First-principles data

At the PET-OMAD-S (machine-learned potential) level, Be6Te5O in P31m shows a bulk modulus of 69 GPa.
At the DFT-LDA level, ordered Al0.75Ga0.25O in C2 (remark: doubtful: it includes the strain energy of another functional's geometry) shows an energy of mixing from GaO and AlO in the Immm structure of -27.96 meV/atom.
At the r2SCAN meta-GGA level, Cu3In2 in P-3m1 (on the lattice of Ag3In2) shows a mean distance to the nearest neighbour of 2.686 Å and a mean distance from the Cu site to its first shell of neighbours of 2.877 Å.
At the r²SCAN+D4 level, BSiPN4 in R3 (+4.5% biaxial strain in the (10-10) plane, other dimensions held) shows a lowest optical phonon at the zone centre (negative if imaginary) of 258.2 cm⁻¹, a mean electronic relative permittivity of 3.654 and a long-wavelength refractive index (mean over directions) of 1.911.